DFT results

Within the RPA on a reaction (on r2SCAN's orbitals, with some energies from r2SCAN+rVV10), α-tin(II) oxide (remark: from its rivals) is found to have a mean voltage with Li down to 1.5 V by the RPA of 1.99 V. Within the RPA on a reaction (on r2SCAN's orbitals), MgCrF6 in R-3, No. 148 (reaction: cathode_Li) is found to have a mean voltage with Li down to 1.5 V by the RPA of 3.24 V.